First-principles data

compound & case & method & remark & local s spin magnetization inside the PAW sphere [electrons] & atomic p spin population (PAW sphere) [electrons] & d contribution to the atomic spin moment inside the PAW sphere [electrons] \\
\hline
amorphous InGaZnO₄ cooled from the melt at 270 K/ps & In atom (neighbours O at 2.00, 2.12, 2.13 and 2.18 Å; H at 1.93 Å; nearest metal Ga at 3.08 Å; 1.93 Å from the defect) at an O vacancy holding one H (charge 0; as H on metal; the missing O was bonded to 2 In and 1 Zn; nearest metals In at 1.8 Å, In at 2.0 Å, In at 2.6 Å, Ga at 3.2 Å and Ga at 3.3 Å) & HSE06 on r²SCAN geometries & a learned potential made the glass; this form is never the stable one in HSE06 & 0.006 & 0.008 & 0.002 \\